DFT results

At the DFT (LDA) level, merenskyite (palladium ditelluride) (at 2 gigapascals) shows a near-Fermi-level density of states (DOS, window half-width ≈ 0.2 eV) of 0.486 states/eV per atom and an avg. Fermi velocity v_F of 6.659 10⁵ m/s.